| crystal | space group | functional | mean bond length at the Pb site for 15-fold coordination [Å] |
|---|---|---|---|
| CoSnPb | Ima2 | r2SCAN | 3.218 |